DFT results

When Cr2Rh in Fd-3m, #227 is calculated with TM (remark: doubtful: it includes the strain energy of another functional's geometry), the energy of formation is 0.00 eV per atom. We ran HSE06+D3 on a two-dimensional (2D) nanosheet of scandium sesquiselenide (bilayer, parallel stacking, Se over Sc) and found that its electron affinity is 4.71 eV. We ran mBEEF on BaLi2Ga in R-3m, #166 and found that its density of states within about 0.4 eV of the Fermi level is 0.684 states/eV per atom. We ran DFT-HSE06 on dimagnesium tricarbide in C2/m, #12 and found that its energy of formation is 0.18 eV per atom. When Mg2C3 (Pnnm) is measured, the formation enthalpy is 79.5 kJ/mol (298 K). We ran PET-OMAD-S (machine-learned potential) on Cu3Ir in P6_3/mmc, #194 and found that its shear modulus (Hill average) is 41.53 GPa, its Young's modulus (Hill average) is 117.0 GPa, its elastic constant C11 is 287.3 GPa, its elastic constant C12 is 232.4 GPa, its elastic constant C13 is 128.3 GPa and its elastic constant C33 is 361.4 GPa. We ran B3PW91 on AlGaSe3 in Pmm2 (2 + 2 superlattice) and found that its calculated band gap is 2.31 eV. We ran DFT-PBEsol on Ni4Si in Cmmm, #65 (remark: doubtful: two programs disagree under PBEsol) and found that its extinction coefficient at 589 nm is 3.385. When Y2PtAl in Amm2 is calculated with PET-OMat-S (machine-learned potential) (remark: doubtful: it relaxed to a cell whose proportions differ from the given one's by over 8%), the bulk modulus is 76 GPa.